Computed values

formula	case	theory	remark	transition-state Bader charge of the reacting Pt atom [e]	transition-state Bader charge of the reacting Mo atom [e]	transition-state Bader charge of the reacting Cl atom [e]
bare Pt(111) surface	reaction MoO2Cl2 → MoO2Cl* + Cl* at a full inhibitor layer of acetic acid (bound by AcOH → C2H3O2* + ½ H2; 7.2 per nm²), less one molecule per cell,, 1.67 nm² surface unit cell	r²SCAN+rVV10	an inhibitor lifts off the surface, over an unknown barrier; includes a rearrangement of the surface; the inhibitors move aside, over an unknown barrier	0.11	2.62	-0.42